compound	case	theory	remark	result
(0001) face of beta-Si3N4 carrying 6.0 NH2 sites and 6.0 NH sites per nm²	band of the scissor of NH2 bonded to Si (6 modes per cell) at the reacting site before the step N-MoF5* + NH3 → N-MoF4(NH2)* + HF (earlier: MoF6 binds at N-H and loses F as HF; one surface proton had also moved), computational cell 1.5 nm² in area	r²SCAN+rVV10	such values missed their lab check in r2SCAN+rVV10	harmonic wave number of the lowest-energy mode in the band 1535 cm-1; max. harmonic freq. in the band 1558 cm-1; ω_harm for an E-field along the surface normal 1555 cm-1; harmonic vibrational frequency (E ∥ surface) 1541 cm-1
α-cristobalite SiO2(101) with 4.9 single silanols per nm²	band of the bend of OH bonded to Hf and Si (mixed with the bend of OH bonded to Si; motion of the slab's own bonds; the higher in wavenumber of 2 such; 2 modes per cell) at the reacting site before the step Hf-O-H* + SiCl4 → Hf-O-SiCl3* + HCl (earlier: HfCl4 binds at O-H and loses Cl as HCl, then H2O replaces the grafted group's Cl with OH, releasing HCl (three times)), 1.6 nm² cell	r²SCAN+rVV10	such values missed their lab check in r2SCAN+rVV10	harmonic wave number of the lowest-energy mode in the band 996 cm-1; max. harmonic freq. in the band 1015 cm-1; ω_harm for an E-field along the surface normal 996 cm-1; harmonic vibrational frequency (E ∥ surface) 1005 cm-1
AlN(0001), with three F for every four top Al atoms	band of the Al-F stretch of F bonded to Al (3 modes per cell), computational cell 1.0 nm² in area	r²SCAN+rVV10	the slab has an unscreened polarization field	harmonic wave number of the lowest-energy mode in the band 793 cm-1; max. harmonic freq. in the band 820 cm-1; ω_harm for an E-field along the surface normal 820 cm-1; harmonic vibrational frequency (E ∥ surface) 793 cm-1
Ge(100)-(2×1) surface made up of H–Ge–Ge–OH dimers with all OH groups on one side of the row	band of the bend of GeH bonded to three Ge (2 modes per cell) at the reacting site before the step O-H* + MoO2Cl2 → O-MoO2Cl* + HCl, computational cell 1.3 nm² in area	r²SCAN+rVV10	-	harmonic wave number of the lowest-energy mode in the band 529 cm-1; max. harmonic freq. in the band 552 cm-1
clean Si(001)-2×1	band of the rock of SiH3 bonded to Si (2 modes per cell) at the reacting site after the step Si2H6(g) → Si2H5* + H* (at neighbouring atoms of two dimers in one row (bare Si and bare Ge)), 2.4 nm² cell	r²SCAN+rVV10	the product may have lower forms	harmonic wave number of the lowest-energy mode in the band 493 cm-1; max. harmonic freq. in the band 511 cm-1
bare α-Al2O3(0001)	band of the rock of CH3 bonded to Si (mixed with the antisymmetric Si-C stretch of CH3 bonded to Si; the 2nd highest in wavenumber of 3 such; 2 modes per cell) at the reacting site after the step SiMe3(NMe2) → SiMe3* + NMe2*, 1.4 nm² cell	r²SCAN+rVV10	such values missed their lab check in r2SCAN+rVV10; the product may have lower forms	harmonic wave number of the lowest-energy mode in the band 777 cm-1; max. harmonic freq. in the band 795 cm-1
clean Si0.5Ge0.5(001)-2×1	band of the rock of GeH3 bonded to Si (mixed with the motion of the slab's own bonds; 2 modes per cell) at the reacting site after the step GeH4(g) → GeH3* + H* (at the two atoms of one dimer (bare Si and bare Si)), computational cell 2.5 nm² in area	r²SCAN+rVV10	the product may have lower forms	harmonic wave number of the lowest-energy mode in the band 466 cm-1; max. harmonic freq. in the band 477 cm-1
hydroxylated monoclinic HfO2(-111), with 2.3 terminal OH and 2.3 bridging OH per nm²	band of the Hf-Cl stretch of Cl bonded to Hf (mixed with the skeletal bend at Hf bonded to seven O; 2 modes per cell) at the reacting site after the step O-HfCl3* + H2O → O-HfCl2(OH)* + HCl (earlier: HfCl4 binds at O-H and loses Cl as HCl), 1.3 nm² cell	r²SCAN+rVV10	such values missed their lab check in r2SCAN+rVV10; the product may have lower forms; less sure, as it couples to atoms that were held	harmonic wave number of the lowest-energy mode in the band 357 cm-1; max. harmonic freq. in the band 377 cm-1
Si0.25Ge0.75(001)-2×1:H (termination intact outside the reaction site)	band of the umbrella of SiH3 bonded to Si (2 modes per cell) at the reacting site after the step Si2H6(g) → SiH3* + SiH3* (at the two atoms of one dimer (bare Si and bare Si)), computational cell 2.5 nm² in area	r²SCAN+rVV10	the product may have lower forms	harmonic wave number of the lowest-energy mode in the band 849 cm-1; max. harmonic freq. in the band 865 cm-1; ω_harm for an E-field along the surface normal 865 cm-1; harmonic vibrational frequency (E ∥ surface) 850 cm-1
otherwise clean GaN(10-10)	band of the bend of NH bonded to three Ga (2 modes per cell) at the reacting site before the step H* + H* → H2(g) (at two bonded surface atoms (Ga-H and N-H)), 1.3 nm² cell	r²SCAN+rVV10	-	harmonic wave number of the lowest-energy mode in the band 939 cm-1; max. harmonic freq. in the band 949 cm-1; ω_harm for an E-field along the surface normal 949 cm-1; harmonic vibrational frequency (E ∥ surface) 943 cm-1